Simulation summary

formula  space group  case  method  remark  result
Y2Se3  C2/m  -3% biaxial strain in the (001) plane  HSE06  -  longest Y bond length in the first coordination shell 2.860 Å; strain perpendicular to the (001) plane 2.182 %
Li3SbS4  I-42m  -  PBEsol  -  ω_max(Γ) of the simulation cell 392.0 cm^-1
Mg3Cd2HgSe6  P3m1  -  PET-MAD-S 1.6 (machine-learned potential)  -  mean atomic volume 27.7 Å^3/atom
AuNiS2  R-3m  -  PBEsol  -  K0 108 GPa
AgBrCl  P21/m  -  vdW-DF-C09  without LO-TO splitting  maximum zone-center phonon frequency (no LO-TO splitting) 234 cm^-1
Ba3Lu4O9  R3  +1.5% uniaxial strain along [1-100]  r2SCAN  without LO-TO splitting  maximum zone-center phonon frequency (no LO-TO splitting) 679 cm^-1
TaNiCu4  F-43m  -  PBEsol  -  average DOS within approximately ±0.4 eV of the Fermi level 0.491 states/eV per atom
ordered Mg0.75Zn0.25Se  P-43m  -  MACE-MPA-0 (machine-learned potential)  -  heat of formation -1.12 eV atom⁻¹